Compound	Symmetry	Functional	Result	measured
Sr2PaP3	C2/m, no. 12	r²SCAN	electronic permittivity 9.90	-
RbLiSi2Te3	R3c, no. 161	r²SCAN	electronic permittivity 6.52; lowest optical vibration at Γ -6 cm⁻¹; highest vibration at Γ, with the longitudinal shift 339 cm⁻¹	-
Sc2WO6	P2/c	r2SCANh	electronic permittivity 4.85; lowest optical vibration at Γ 84 cm⁻¹; highest vibration at Γ, with the longitudinal shift 891 cm⁻¹	-
TaO(PO4)	Cc	r²SCAN	electronic permittivity 3.68; lowest optical vibration at Γ 50 cm⁻¹; highest vibration at Γ, with the longitudinal shift 1241 cm⁻¹; mean frequency of the polar vibrations 59 cm⁻¹	-
ZnTiN2	P3m1, no. 156	r2SCANh	electronic permittivity 9.49; lowest optical vibration at Γ 63 cm⁻¹; highest vibration at Γ, with the longitudinal shift 762 cm⁻¹	-
Sc2TiO5	Cmcm	r²SCAN	electronic permittivity 4.44; lowest optical vibration at Γ 103 cm⁻¹; highest vibration at Γ, with the longitudinal shift 862 cm⁻¹; lowest polar vibration 145 cm⁻¹; static birefringence 1.55	-
Zr7TiNb8O24N8	P1, no. 1	HSE06	electronic permittivity 6.56; lowest optical vibration at Γ 82 cm⁻¹; highest vibration at Γ, with the longitudinal shift 856 cm⁻¹	-
MgNiP2O7	C2, no. 5	HSE06, on the structure from r2SCAN+U	electronic permittivity 2.85	-
BaBi2O4	C2/m, no. 12	r²SCAN	electronic permittivity 4.69	-
ScGaTi2NbSbO12	Cm, no. 8	r²SCAN	electronic permittivity 5.21; lowest optical vibration at Γ 102 cm⁻¹; highest vibration at Γ, with the longitudinal shift 842 cm⁻¹	-
Sn3GeS4	R3, no. 146	r2SCANh	electronic permittivity 9.93; lowest optical vibration at Γ 37 cm⁻¹; highest vibration at Γ, with the longitudinal shift 312 cm⁻¹	-
MgB2O4	I4_1/acd, no. 142	r²SCAN	electronic permittivity 2.05; lowest optical vibration at Γ -97 cm⁻¹; highest vibration at Γ, with the longitudinal shift 1570 cm⁻¹	-
orthorhombic CaTiO3	Pnma, no. 62	r²SCAN	electronic permittivity 5.64; lowest optical vibration at Γ -28 cm⁻¹; highest vibration at Γ, with the longitudinal shift 813 cm⁻¹	electronic permittivity = 6 (from n squared)
Ba8Hf3Zr5O24	R-3m, no. 166	r²SCAN	electronic permittivity 4.43; lowest optical vibration at Γ 35 cm⁻¹; highest vibration at Γ, with the longitudinal shift 806 cm⁻¹; mean frequency of the polar vibrations 136 cm⁻¹; least principal static permittivity 46.6	-
Na2W2O7	C2, no. 5	r2SCANh	electronic permittivity 3.45; lowest optical vibration at Γ 98 cm⁻¹; highest vibration at Γ, with the longitudinal shift 966 cm⁻¹	-
Sr18NiTi6Si2O36	Fmmm, no. 69	r²SCAN	electronic permittivity 4.70; lowest optical vibration at Γ -210 cm⁻¹; highest vibration at Γ, with the longitudinal shift 846 cm⁻¹	-
ZnTiMoO6	R3, no. 146	r2SCANh	electronic permittivity 4.74; lowest optical vibration at Γ 158 cm⁻¹; highest vibration at Γ, with the longitudinal shift 895 cm⁻¹	-
Rb2MnZr3O2F12	Imm2, no. 44	PBEsol+U	electronic permittivity 2.81; lowest optical vibration 23 cm⁻¹; highest vibration at Γ, with the longitudinal shift 777 cm⁻¹; largest principal Born charge of Zr 7.92 e; largest principal refractive index 1.83	-
Cr2TiO5	C2/c, no. 15	PBEsol+U	electronic permittivity 7.12; lowest optical vibration at Γ 71 cm⁻¹; highest vibration at Γ, with the longitudinal shift 770 cm⁻¹; static birefringence 5.23; lowest polar vibration 71 cm⁻¹	-
KScSiS4	C2/m, no. 12	HSEsol	electronic permittivity 4.23; lowest optical vibration at Γ 38 cm⁻¹; highest vibration at Γ, with the longitudinal shift 599 cm⁻¹	-
BaLaScZrO6	Pc	r²SCAN	electronic permittivity 4.56; lowest optical vibration at Γ 81 cm⁻¹; highest vibration at Γ, with the longitudinal shift 762 cm⁻¹; mean frequency of the polar vibrations 155 cm⁻¹	-
MgSiAs2	Pna2_1, no. 33	r2SCANh	electronic permittivity 8.15; lowest optical vibration at Γ 67 cm⁻¹; highest vibration at Γ, with the longitudinal shift 434 cm⁻¹	-
SrBeAl(BO3)2F	R3, no. 146	r²SCAN	electronic permittivity 2.33; lowest optical vibration at Γ -29 cm⁻¹; highest vibration at Γ, with the longitudinal shift 1421 cm⁻¹	-
SrCaTa2Nb2O12	P-3, no. 147	r2SCANh	electronic permittivity 3.81; lowest optical vibration at Γ 64 cm⁻¹; highest vibration at Γ, with the longitudinal shift 801 cm⁻¹	-
Na2Si2O5	Pbcn	r²SCAN	electronic permittivity 2.27; lowest optical vibration 32 cm⁻¹; highest vibration at Γ, with the longitudinal shift 1245 cm⁻¹; polar coupling factor 1/ε∞ − 1/ε0 0.233	-
Cu2MnTi2O8	C2, no. 5	HSE06, on the structure from r2SCAN+U	electronic permittivity 5.31	-
SmN	P63mc	r²SCAN	electronic permittivity 6.77; lowest optical vibration at Γ 135 cm⁻¹; highest vibration at Γ, with the longitudinal shift 579 cm⁻¹; mean frequency of the polar vibrations 230 cm⁻¹	-
Sr2YSb3Te8	C2/m, no. 12	r²SCAN	electronic permittivity 11.52	-
BS	R-3, no. 148	r²SCAN	electronic permittivity 5.32; lowest optical vibration at Γ 206 cm⁻¹; highest vibration at Γ, with the longitudinal shift 1012 cm⁻¹; mean frequency of the polar vibrations 570 cm⁻¹	-
Na2CuTiO4	P-1, no. 2	HSE06, on the structure from r2SCAN+U	electronic permittivity 3.95	-
erbium aluminum garnet (Er3Al5O12)	-	PBE0	electronic permittivity 3.28; lowest optical vibration at Γ 90 cm⁻¹; highest vibration at Γ, with the longitudinal shift 882 cm⁻¹	-
FeTi2SbO8	C2/m, no. 12	PBEsol+U, on the structure from r2SCAN+U	electronic permittivity 6.78	-